Simulation summary

| formula | symmetry | functional | result |
|---|---|---|---|
| Pd3Au2In4 | C2/m | r2SCAN | field gradient Vzz (Au) 15.9 ×10²¹ V/m²; field gradient's asymmetry (Au) 0.83; quadrupole coupling size (Au) 210 MHz; highest NQR line (Au) 116 MHz |
| NiPtBi | P-3m1, trigonal | r2SCAN+rVV10 | field gradient Vzz (Pt) -7.45 ×10²¹ V/m²; field gradient's asymmetry (Pt) 0.00 |
| TiPt5Si | P4/mmm, tetragonal | r2SCAN | field gradient Vzz (Si) 0.85 ×10²¹ V/m² |
| CaIrPdGa2 | P4/nmm | r2SCAN | field gradient Vzz (Ir) -11.7 ×10²¹ V/m²; field gradient's asymmetry (Ir) 0.00 |